At the PBEsol on rescaled r2SCAN geometries level, a single O atom inserted into amorphous TiB₂ (mean over sampled cells, zero-point vibrations neglected) (remark: not checked against measurements; the glass itself settled at a site, which makes this unsure; a most stable site has a host atom moved to another place, and a lower one may have been missed; a learned potential made the glass) shows a solution energy at the most stable site (per atom, from triplet O2 gas) of -3.69 eV.
At the r2SCAN level, Ge at the coincidence boundary between Ru (0001) and 3C-SiC (111) terminated by Si (A = 0.76 nm² per solute, coincidence lattice of 4:3 surface meshes, azimuthal rotation 30°, SiC strained by 1.4% and 1.4%) (remark: this method missed its lab check; an idealized interface, with no sites tried inside the SiC; includes a transfer of charge that parted faces wouldn't have) shows a Rice-Wang change in the work of separation per solute atom (negative if embrittling) (solute on the SiC fracture surface) of -0.75 eV and a change in the work of separation per area (solute on the SiC fracture surface) of -0.16 J/m².
At the ωB97X-D3(BJ) level, the protonolysis reaction TaI₅ + (CH₃)₂NNH₂ → Ta(CH₃N(CH₃)NH)I4 + HI in the gas phase shows a Ta-N distance (new bond in the first product) of 1.92 Å, a Ta-N Mayer bond order (new bond in the first product) of 1.73, a Hirshfeld charge on the Ta in the first product of 0.44 e, a H-I distance (new bond in the second product) of 1.61 Å and a H-I Mayer bond order (new bond in the second product) of 0.99.
According to r2SCAN+rVV10//rev-vdW-DF2, the bond-breaking step CH₃CH₂I* → CH₂CH₂I* + hydrogen adatom on molybdenum (110) with a preadsorbed PF₃ density of 3.6 nm⁻² (in-plane cell area 1.12 nm²) (remark: the same calculation in rev-vdW-DF2 missed its lab check on clean surfaces' barriers; the clean surface's value is doubtful; the saddle is mainly another motion than the bond's breaking; further bonds break past the saddle) has an energy of the transition state less that on the clean surface, both relative to the gas of -0.10 eV.
According to HISS, H_i near the SiO₂/GaN(11̄00) interface (2.9 Å into the amorphous SiO2 from interface 2, bonded to 1 O at charge +1, bonded to 2 Ga at charge -1, Fermi level at the VBM of GaN, against H2 molecules) (remark: one site in one model; not checked against measurements) has a formation energy (charge 0) of 2.27 eV.
According to r2SCAN+rVV10, one H2 molecule in As₂Se₃ glass (at the saddle point of the hop through one cell's limiting aperture, centered 1.98 Å from the closest atom of the undeformed glass, nearest contact H–Se 2.56 Å) (remark: a learned potential made the glass) has a Bader charge of the molecule of -0.03 e, a bond length in the molecule of 0.746 Å, a largest displacement of an atom of the glass of 0.67 Å and a strain energy of the glass of 0.22 eV.
According to rev-vdW-DF2, ScCl3 adsorbed on Al/Sc-terminated Al3Sc(111) precovered with 5.2 C2H5 per nm² (1.16 nm² cell) has a longest Sc-Cl bond length within the adsorbate of 2.33 Å.
According to optB88-vdW//rev-vdW-DF2, the reaction Co(iPr-amd)2* → Co(iPr-amd)* + iPr-amd* on Co/Si-terminated CoSi(100) precovered with 5.1 Cl per nm² (1.56 nm² cell, iPr-amd: N,N'-diisopropylacetamidinate) (remark: the same calculation in rev-vdW-DF2 missed its lab check on clean surfaces' barriers; the surface itself rearranges; the layer rearranges into a higher form than its reference, and a lower one may exist; a lower path may have been missed; no saddle was found on the path) has an energy of the proposed path's top relative to the gas-phase reactant of -0.81 eV.
At the HSE06 on r2SCAN geometries level, a Zn atom (bonded to 4 O; 3.75 Å from the defect) at an O vacancy holding one H (charge -1; as H on metal; the missing O was bonded to 1 In and 3 Zn; nearest metals Zn at 1.9 Å, Zn at 2.1 Å, In at 2.3 Å, Zn at 2.4 Å and Zn at 2.8 Å) in a-InZnO (In:Zn = 1:2) (remark: such values missed their lab check; a learned potential made the glass; it may ionize in a larger cell; metals trap two of the electrons, and in HSE06 such forms are almost never as stable as charge +1) shows a quadrupole coupling C_Q of ⁶⁷Zn of -15.6 MHz.
At the HSE06 at r2SCAN's lattice level, N replacing O paired with Si replacing Al in theta-Al₂O₃ (charge state +1, 3-fold coordinated O site, C1 symmetry) shows a mean distance from Si to 3 O neighbours (for the defect's Si) of 1.648 Å and a bond length N-Si (at the defect) of 1.720 Å.
According to B3LYP-D4/C-PCM with 12 explicit outer waters, [Ce(C₂H₃O₂)(OH)(H₂O)₅]²⁺ in aqueous solution (dodecahedral, singlet, ligand bound by 2 carboxyl O; ligand, in any protonation state: acetate) has a mean bond length from Ce to the ligand's carboxyl O of 2.468 Å, a mean bond length from Ce to hydroxide of 2.055 Å, a mean bond length from Ce to water of 2.484 Å, a number of hydrogen bonds donated to the outer waters of 10 and a number of hydrogen bonds accepted from the outer waters of 1.
At the HSE06//r2SCAN+rVV10 level, the reaction O(surface) + H2S(g) → S(surface) + H2O(g) on initially bare rutile TiO2(110), after replacing 3.5 O per nm² by S (surface area of 1.15 nm² per cell) (remark: not checked against measurements; sensitive to the slab's thickness) shows a mean reaction energy (from zero up to this coverage) of 0.63 eV and a mean reaction energy (from 2.6 per nm² up to this coverage) of 0.48 eV.
According to rev-vdW-DF2//r2SCAN+rVV10, the reaction GaCH3* → Ga* + CH3* (decomposition of an adsorbed fragment; the group's CH3 moves to a surface Ge atom that is bonded to its site) bridging neighbouring atoms of two dimers in one row (Si and Si) on otherwise clean Si0.5Ge0.5(001)-2×1, strained to the lattice of Si (−2.0%) (2.36 nm² cell) (remark: not checked against measurements; one random arrangement of the alloy; the reference surface relaxed to a lower form) has a reaction energy of -0.52 eV.
According to DD-PBE0 on HSE06 geometries, Ta replacing Sn paired with Zn replacing Sn in rutile SnO₂ (charge 0, spin 1/2, about Cs symmetry, nucleus: O with 2 Sn at 2.14 to 2.17 Å and 1 Zn at 2.27 Å, with the most spin) has an isotropic ¹⁷O hyperfine coupling a of -50.8 MHz, an axial ¹⁷O hyperfine coupling b (A∥ = a + 2b) of -133 MHz, a quadrupole coupling eQVzz/h of ¹⁷O of -14.0 MHz and a net spin on the atom (in its Voronoi cell) of 0.919 electrons.
At the r2SCAN ΔSCF on HSE06 geometries level, an added O atom (bonded to 3 Al at 1.80 to 1.91 Å; 2.8 Å into the amorphous Al2O3 from the interface) at interstitial O (charge -2; 2.8 Å into the amorphous Al2O3 from the interface) in a stack of a-Al₂O₃/a-InGa₃Zn₂O₈ stack (remark: atoms' shifts narrowly missed their lab check; one small model of the interface; includes a wider rearrangement of the stack) shows a core-level O 1s binding-energy shift (relative to the mean line inside the amorphous Al2O3 without the defect) of -2.46 eV.
At the CCSD(T)//ωB97X-D3(BJ) level, the metathesis reaction WBr₅ + SiH₂Cl₂ → WHBr₄ + SiHBrCl₂ in the gas phase (remark: not checked against measurements; strong spin-orbit coupling is left out) shows a reaction enthalpy at 298 K of -6.6 kJ/mol.
At the HSE06 on r2SCAN geometries level, a Zn atom (bonded to 5 O at 1.97 to 2.17 Å) in a-GaZnO (Ga:Zn = 1:2) (non-defective cell, melt-quench realization 3) (remark: such values missed their lab check; a learned potential made the glass) shows a quadrupole coupling C_Q of ⁶⁷Zn of 28.3 MHz.
At the PBEsol level, W randomly substituted for Ni in NiSi (Pnma) (Ni-site fraction 24%, overall site fraction 12.0/100) (remark: a cell changed shape, which a film might not allow) shows a density of states at the Fermi level of 0.39 states/(eV atom).
At the HSE06 ΔSCF on r2SCAN+rVV10 geometries level, a Si atom (bonded to 4 H, and to O and Hf of the surface) of intact adsorbed SiH4 on bare (001) surface of monoclinic HfO₂ (θ = 0.95 nm⁻²) (remark: its lab check passed, but had no case like this; the surface is metastable, as it has a lower form; at best metastable, as a reacted form is lower; a bond of the surface opens) shows a core-level Si 2p3/2 binding energy (from the vacuum level of the adsorbate-free surface, calibrated to one measured line) of 107.39 eV.
According to DD-RSH-CAM, Cr replacing Zr in ZrSiO₄ (I4₁/amd) (remark: a charge may not be stable; this method missed its lab check on levels) has an emission width at 300 K (hole capture at charge -2) of 0.80 eV.
According to r2SCAN, Ru (Fm3̄m) (fully relaxed (001)[100] shear deformation) has a strain normal to the plane (at 1.4% shear strain) of 0.0 % and a strain normal to the plane (at 3.5% shear strain) of 0.2 %.
According to HISS, a near-interface Si dangling bond with three N back-bonds at Si₃N₄/GaN(11̄00) (4.5 Å into the a-Si₃N₄ from interface 1) (remark: one site in one model; shallow levels aren't counted) has a stable charge with the Fermi level at the VBM of GaN of 1 e and a stable charge with the Fermi level at the CBM of GaN of -1 e.
According to r2SCAN, Ca on Ga's site next to In on Ga's site in beta-Ga2O3 (C2/m) (charge -1, on the Ga site with 6 O at 1.94 to 2.07 Å) (remark: such values missed their lab check) has an initial-state O 1s binding-energy shift from the perfect crystal (mean over 2 atoms 3.4 Å from the defect's centre, the higher in value of 2 sorts there) of -0.46 eV and an initial-state O 1s binding-energy shift from the perfect crystal (one atom 3.5 Å from the defect's centre) of -1.13 eV.
At the r2SCAN+rVV10 level, a Ge_2Si≡Ge• centre near the interface of SiO₂ on relaxed Si₀.₂₅Ge₀.₇₅(001) (0.5 Å into the Si0.25Ge0.75 from interface 2, total charge 0, reaction: Ge• + HCl → Ge-Cl + H) (remark: one path at one site in one model; the released atom ends up bonded, not free; the reactants have a lower arrangement; not checked against measurements) shows a reaction energy (final less initial state) of -0.83 eV.
At the HSE06 on r2SCAN geometries level, an O atom (bonded to 4 Zn; 3.22 Å from the defect) at an O vacancy holding one H (charge -1; as H on metal; the missing O was bonded to 2 Ga and 2 Zn; nearest metals Ga at 1.1 Å, Ga at 1.7 Å, Zn at 2.3 Å, Zn at 2.4 Å and Zn at 3.5 Å) in a-GaZnO (Ga:Zn = 1:1) (remark: such values missed their lab check; a learned potential made the glass; metals trap two of the electrons) shows a quadrupole coupling C_Q of ¹⁷O of -1.49 MHz.
At the r2SCAN+rVV10 on rev-vdW-DF2 geometries level, an ordered monolayer of the carboxylic acid C9H18O2 (R-COOH → RCOO* + H*, R = octyl, H* on a surface anion) on bare tetragonal SrTiO3(001), SrO-ended (molecules packed at 3.3 per nm², 1 to a cell) (remark: not checked against measurements) shows a reaction energy per molecule (from the uncoated surface and the gas, negative if favourable) of -3.03 eV.
According to r2SCAN ΔSCF on r2SCAN+rVV10 geometries, a surface O atom (bonded to Si, and to Sb of the adsorbate; 0.4 Å below the adsorbate-free surface's top heavy atom) beside the adsorbed product of the step O-Sb(NMe2)2* + H2S → O-Sb(NMe2)(SH)* + HNMe2 (earlier: Sb(NMe2)3 binds at O-H and loses NMe2 as HNMe2) on α-cristobalite SiO2(101) with 4.9 single silanols per nm² (coverage 0.61 per nm²) (remark: its lab check passed, but had no case like this; the product may have lower forms) has an initial-state part of the O 1s shift (relative to the substrate's own line) of -0.34 eV.
According to r2SCAN ΔSCF on HSE06 geometries, a Si atom (bonded to 4 O at 1.61 to 1.63 Å; 3.4 Å from the defect's centre; 1.7 Å into the amorphous SiO2 from the interface) at interstitial H (charge -1; 2.4 Å into the amorphous SiO2 from the interface) in a stack of SiO₂ layer on the (111) surface of silicon (remark: atoms' shifts narrowly missed their lab check; one small model of the interface; a bond of the stack has broken; the frozen core made Si's shifts 12% too large in test molecules) has a core-level Si 2p binding-energy shift (relative to the same atom without the defect) of -0.30 eV.
According to PBEsol, the band of the C-H stretch of CH3 bonded to C (the lower in wavenumber of 2 such; one mode per cell) at the reacting site before the step Et* + H* → C2H6 (earlier: C2H6 dissociates at a bond to H) on Rh(111) (clean) (in-plane cell area of 1.0 nm²) has a mean length of the stretching bonds of 1.148 Å.
At the RPBE on r2SCAN geometries level, Sb replacing Ta in TaSi₂ (P6₂22) (element-rich limits at μ_i = μ_i(pure element) or where a vacancy formation energy reaches zero, other compounds neglected) (remark: not checked against measurements) shows a solution energy (Ta-rich, Sb from bulk Sb) of 5.69 eV and a solution energy (Si-rich, Sb from bulk Sb) of 4.36 eV.
According to harmonic transition-state theory on r2SCAN+rVV10//rev-vdW-DF2, the reaction Rh(Cp)* → Rh(cyclo[CCHCHCHCH])* + H* on Al/Rh-terminated RhAl(110) precovered with 4.9 AlCl per nm² (in-plane cell area 1.01 nm²) (remark: the same calculation in rev-vdW-DF2 missed its lab check on clean surfaces' barriers; an adsorbed state may be short-lived) has a log10 of the forward rate constant in s⁻¹ (200 °C) of -3.1, a log10 of the forward rate constant in s⁻¹ (300 °C) of -0.3, a log10 of the forward rate constant in s⁻¹ (400 °C) of 1.7 and a log10 of the backward rate constant in s⁻¹ (300 °C, per site at unit coverages) of 5.2.
At the r2SCAN level, Ta at the Rh/TiN coincidence phase boundary with (111) planes facing each other and N-terminated TiN (A = 1.00 nm² per solute, coincidence lattice of 16:13 surface meshes, azimuthal rotation 13.9°, TiN strained by -0.4% and -0.4%) (remark: not checked against measurements; an idealized interface, with no sites tried inside the TiN) shows a segregation energy from a substitutional site in bulk Rh (negative if bound) (most stable site) of -0.96 eV.